We ran DFT-r2SCAN on AlFe3 (#139) and found that its mean atomic volume is 12.1 Å³/atom.
We ran DFT-HSE06 on V4Cd3K6S16 (#220) and found that its calculated Eg (direct) is 2.25 eV.
When Sn15Pt16S17 (#146) is calculated with DFT-r2SCAN, the net magnetic moment μ is 0.00 μB/atom.
When GeS2 (#122) is calculated with DFT-r2SCAN, the phonon thermal conductivity κph in the direction where it is highest, from the Boltzmann equation with r2SCAN at room temperature is 8.99 W/mK.
We ran DFT-HSE06 on ordered Sn0.5Ge0.25Si0.25 (#122) and found that its κL along the highest-κL direction (BTE, HSE06, 300 K) is 62.94 W/mK.
We ran HSE06 with spin-orbit coupling where it matters on InTlF6 (#31) and found that its electron effective mass is 0.39 m₀.
We ran r2SCAN, for the best-conducting or the mean polarisation on Mg2PdAg (Fm-3m) and found that its lowest plasmon energy for the electric field along the most conductive direction or averaged over directions is 7.77 eV.
We ran AMSET without the carriers' screening of phonons (r2SCAN's bands fitted to HSE06's, with spin-orbit coupling) on Cu2PbO2 (#15) (temperature: 600, bands: hse06, carriers: holes, doping: 19) and found that its Seebeck coefficient calculated with AMSET at 600 K and a hole concentration of 10¹⁹ cm⁻³ is 586 uV/K, its peak thermoelectric power factor (PF) for holes calculated with AMSET at 600 K is 5.9 μW/(cm K²), its maximum p-type power factor along the best axis at 600 K from AMSET is 9.2 μW/(cm K²), its thermoelectric power factor (PF) anisotropy ratio, best/worst axis, with hole doping optimized for the best axis (AMSET, T = 600 K) is 2.5 and its figure of merit zT at 600 K and optimal hole doping, using an assumed value of κl is 0.32.
When YTc2Si (Cmcm) (spin-orbit: if heavy) is calculated with linear response in r2SCAN, the electron-phonon interaction constant λ is 0.40.
When BeMnF6 (R-3) (temperature: 300) is calculated with Boltzmann equation in PET-OMat, on a structure that the potential relaxed and DFT didn't, the average phonon linewidth as a percentage of frequency at room temperature from a BTE calculation with a machine learning potential (MLP) is 16.16 %.
When Hf3Sc2Lu2O12 (#2) is calculated with DFT-r2SCAN, the net magnetic moment μ is 0.00 μB/atom.
We ran DFT-r2SCAN on Pd7Fe5Se8 (#6) and found that its enthalpy of formation is -0.25 eV atom⁻¹.